We ran DFT-LDA on the (110) surface of 3C-SiC in F-43m (9.2 Å film, hydrogen-capped) and found that its conduction band minimum below the vacuum level is 3.3 eV.
When a (100)-oriented surface of body-centered tetragonal zinc oxide (film 5.6 angstroms in thickness) is calculated with HSE06@PBE, the conduction band minimum below the vacuum level is 3.9 eV. In experiments on ZnO (P63mc), the electron affinity is 4.17 eV (conduction band minimum relative to vacuum).
When a (11-20)-oriented surface of AlGa₂P₃ in P3m1 (film 7.8 angstroms in thickness) is calculated with HSE06@PBE, the conduction band minimum below the vacuum level is 3.9 eV.
When a (11-20)-oriented surface of O3-type sodium cobalt oxide (film 5.8 angstroms in thickness) is calculated with r²SCAN, the conduction band minimum below the vacuum level is 3.0 eV.
When a (11-20)-oriented surface of GeSn in P3m1 (slab thickness 8.6 Å, H-passivated) is calculated with GGA-PBE, the conduction band minimum below the vacuum level is 3.7 eV.
We ran HSE on a (001)-oriented surface of clinoenstatite-type magnesium metagermanate (film 10.2 angstroms in thickness) and found that its conduction band minimum below the vacuum level is 3.3 eV.
We ran HSE06@PBE on an ultrathin sheet of zirconium molybdate in P-3m1 (number of layers: 1) and found that its conduction band minimum below the vacuum level is 4.9 eV.
When a (100)-oriented surface of GaInSeTe in C2 (film 8.4 angstroms in thickness) is calculated with GGA-PBE, the conduction band minimum below the vacuum level is 4.0 eV.
When a (10-10)-oriented surface of wurtzite gallium phosphide (film 10.0 angstroms in thickness) is calculated with HSE06@PBE, the conduction band minimum below the vacuum level is 3.5 eV. Measurements on GaP (cubic, F-43m) find an electron affinity of 4 eV.
When a neutral S vacancy (next to 2 Ge and 1 Sn) in a sheet of Sn2GeS2Se4 (27-atom cell) is calculated with GGA-PBEsol (remark: doubtful), the conduction band minimum below the vacuum level is 5.0 eV.
We ran GGA-PBEsol on a (110)-oriented surface of Cs₂I₃Rb in I4/mmm (film 15.1 angstroms in thickness) and found that its conduction band minimum below the vacuum level is 1.6 eV.
When a (100)-oriented surface of GeO₄Sn in P-42₁m (film 9.2 angstroms in thickness) is calculated with GGA-PBE, the conduction band minimum below the vacuum level is 6.3 eV.
When the (100) surface of HfWO4 in P21 (9.8 Å film) is calculated with GGA-PBEsol, the conduction band minimum below the vacuum level is 4.3 eV.
We ran HSE on a (11-20)-oriented surface of CuPt-ordered AlAs₂Ga in R3m (film 6.0 angstroms in thickness) and found that its conduction band minimum below the vacuum level is 4.8 eV.
We ran rSCAN on a (010)-oriented surface of thenardite (sodium sulfate) (film 9.8 angstroms in thickness) and found that its conduction band minimum below the vacuum level is 1.8 eV.
We ran r²SCAN+D4 on a (11-20)-oriented surface of indium fluoride in R-3c (film 10.8 angstroms in thickness) and found that its conduction band minimum below the vacuum level is 6.3 eV.
We ran optB88-vdW on a sheet of HfZrSe4 in C2/m (1 layer) and found that its conduction band minimum below the vacuum level is 5.4 eV.
When a (001)-oriented surface of C2/c clinoferrosilite (ferrous metasilicate) (film 9.9 angstroms in thickness) is calculated with r²SCAN+rVV10, the conduction band minimum below the vacuum level is 4.6 eV.
We ran DFT-LDA on a (100)-oriented surface of Al₂As₂InP in I-4m2 (film 4.1 angstroms in thickness) and found that its conduction band minimum below the vacuum level is 4.0 eV.
We ran GGA-PBE on a (11-20)-oriented surface of cesium hexafluoroarsenate in R-3 (film 3.7 angstroms in thickness) and found that its conduction band minimum below the vacuum level is 3.1 eV.
We ran HSEsol on a (110)-oriented surface of chalcopyrite copper gallium diselenide (film 10.0 angstroms in thickness) and found that its conduction band minimum below the vacuum level is 4.1 eV. When CuGaSe2 (I-42d) is measured, the electron affinity is 4 eV.
We ran r²SCAN on a (11-20)-oriented surface of SeTe₂Zn₃ in P3m1 (film 4.3 angstroms in thickness) and found that its conduction band minimum below the vacuum level is 2.9 eV.
When a (11-20)-oriented surface of GaO₃Sc in R-3 (film 10.4 angstroms in thickness) is calculated with GGA-PBE, the conduction band minimum below the vacuum level is 3.5 eV.
When an ultrathin sheet of MoS₂Te₂W in Cm (2L) is calculated with DFT-LDA, the conduction band minimum below the vacuum level is 4.3 eV.